DFT results

Task: estimate the r2SCAN with HSE06's shift result for glassy Hf0.63Al0.37OxNy (N/(N+O) = 0.13) (remark: a learned potential made the glass).
Answer: calculated Tauc gap 4.374 eV and optical constant n at 633 nm 2.075

Q: What does r2SCAN with HSE06's shift give for glassy Ge47S18Se16Te19 (remark: a learned potential made the glass; this method failed a lab check: Tauc gap, between like materials)?
A: The calculated Tauc gap is 0.705 eV.

Q: What does r2SCAN with HSE06's shift give for glassy Si0.55Mg0.45OxNy (N/(N+O) = 0.1) (remark: a learned potential made the glass)?
A: The calculated Tauc gap is 5.569 eV and the optical constant n at 633 nm is 1.612.

Q: What does r2SCAN with HSE06's shift give for glassy Al0.86Hf0.14OxNy (N/(N+O) = 0.26) (remark: a learned potential made the glass)?
A: The calculated Tauc gap is 4.435 eV and the optical constant n at 633 nm is 1.883.

Task: estimate the r2SCAN with HSE06's shift result for amorphous Ge49In20Se31 (remark: a learned potential made the glass; this method failed a lab check: Tauc gap, between like materials).
Answer: calculated Tauc gap 0.439 eV

Task: estimate the r2SCAN with HSE06's shift result for glassy Si0.8Ba0.2OxNy (N/(N+O) = 0.68) (remark: a learned potential made the glass).
Answer: calculated Tauc gap 4.389 eV and optical constant n at 633 nm 1.880

Q: What does r2SCAN with HSE06's shift give for amorphous Ge44As20Te36 (remark: a learned potential made the glass; this method failed a lab check: Tauc gap, between like materials)?
A: The calculated Tauc gap is 0.438 eV.

Q: What does r2SCAN with HSE06's shift give for glassy Ta0.5Hf0.35Nb0.15O2.325 (remark: a learned potential made the glass)?
A: The calculated Tauc gap is 4.394 eV and the optical constant n at 633 nm is 2.135.

Task: estimate the r2SCAN with HSE06's shift result for glassy Ge27Se73 (remark: a learned potential made the glass; this method failed a lab check: Tauc gap, between like materials).
Answer: calculated Tauc gap 1.929 eV

Q: What does r2SCAN with HSE06's shift give for glassy Nb0.44Ta0.21W0.18Ti0.17O2.505 (remark: a learned potential made the glass)?
A: The calculated Tauc gap is 4.101 eV and the optical constant n at 633 nm is 2.068.

Task: estimate the r2SCAN with HSE06's shift result for glassy Si0.64P0.18Ti0.18O2.09 (remark: a learned potential made the glass).
Answer: calculated Tauc gap 4.791 eV and optical constant n at 633 nm 1.605

Task: estimate the r2SCAN with HSE06's shift result for glassy As38Ge13Se49 (remark: a learned potential made the glass; this method failed a lab check: Tauc gap, between like materials).
Answer: calculated Tauc gap 1.394 eV